{"formula": "α-quartz SiO2(0001) with a geminal silanol density of 9.7 nm⁻²", "case": "Al atom (bonded to 3 C, and to O of the surface) of intact adsorbed AlEt3, surface concentration Γ = 0.70 nm⁻²", "xc": "r²SCAN on r²SCAN+rVV10 geometries", "atoms-in-molecules (AIM) charge on Al in the ground state [e]": 2.30, "Q_Bader of Al (final state, incl. core-hole charge) [e]": 2.35, "adsorbate Bader electron gain in the core-hole state (overstates charge transfer)": 0.12}
{"formula": "α-Al2O3", "sg": "R-3c", "case": "selenium incorporated on the oxygen sublattice, charge 0, atom: Al with 5 O at 1.77 to 2.12 Å and 1 Se at 2.15 Å, 2.2 Å from the defect", "xc": "r2SCAN meta-GGA", "QTAIM atomic charge of Al in the ground state [e]": 2.46, "change in Al Bader charge relative to the perfect crystal [e]": -0.05}
{"formula": "AlN(0001) surface with 3/4 of the topmost Al atoms terminated by NH2 and the remaining 1/4 by NH3", "case": "surface Al atom (bonded to 3 N, and to F of the adsorbate; 2.0 Å below the adsorbate-free surface's top heavy atom) beside reacted F2 (split into HF (with H from the slab, with no bond to the surface) and F (on Al)), surface concentration Γ = 1.00 nm⁻²", "xc": "r²SCAN on r²SCAN+rVV10 geometries", "remark": "the slab has an unscreened polarization field; other products may be lower", "atoms-in-molecules (AIM) charge on Al in the ground state [e]": 2.43, "Q_Bader of Al (final state, incl. core-hole charge) [e]": 2.78}
{"formula": "clean NiAl(110) slab", "case": "surface Al atom (bonded to 6 Ni and 4 Al, and to B of the adsorbate; 0.1 Å above the adsorbate-free surface's top heavy atom) beside intact adsorbed BH3, surface concentration Γ = 1.08 nm⁻²", "xc": "r²SCAN on r²SCAN+rVV10 geometries", "atoms-in-molecules (AIM) charge on Al in the ground state [e]": 1.81, "Q_Bader of Al (final state, incl. core-hole charge) [e]": 0.31}
{"formula": "adsorbate-free Al(111)", "case": "surface Al atom (bonded to 9 Al, and to O of the adsorbate; 0.3 Å above the adsorbate-free surface's top heavy atom) beside intact adsorbed MeOH, surface concentration Γ = 0.91 nm⁻²", "xc": "r²SCAN on r²SCAN+rVV10 geometries", "atoms-in-molecules (AIM) charge on Al in the ground state [e]": 0.52, "Q_Bader of Al (final state, incl. core-hole charge) [e]": -0.74}